Simulation summary

Q: What does DFT-HSE06 give for Sc$_{2}$TeSe$_{3}$ in P1 ((010)-plane biaxial strain: -4.5%)?
A: The calculated band gap is 0.83 eV.

Task: estimate the MGGAC result for Mg4Zn2S3Se3 in P3m1.
Answer: hole mass (harmonic mean over directions) 0.697 m_e

Task: estimate the DFT (LDA) result for Ta2O5 in Pbam.
Answer: energy relative to the Cmmm structure 133.2 meV/atom

Task: estimate the DFT-PBEsol result for CaMn$_{2}$Bi$_{2}$ in I4/mmm (at p = 0.5 GPa).
Answer: net moment 0.00 μB per atom